r2SCAN+rVV10 gives a free-standing (001) film of 6 cation layers cut from monoclinic (P21/c) Hf0.5Zr0.5O2 (Hf and Zr in alternate planes, 2×1 cell, bare, doped with 1 Ca for Hf and 1 O vacancy per 53 Å² cell, dopants in the outermost cation layer at the face with the lower vacuum level before doping) (remark: not checked against measurements) a mean CN_eff(Ca) of 4.0, an average Ca bond length of 2.290 angstrom, an average atoms-in-molecules (AIM) charge on calcium of 1.60 e, a d_min(Ca–V_O) of 2.88 angstrom and an average change in host bond vectors far from the dopant sites of 0.02 angstrom.